crystal, space group, method, average distance from the In site to its 12 nearest neighbors [Å]
InAg4Sn, C2/m, r2SCAN, 3.031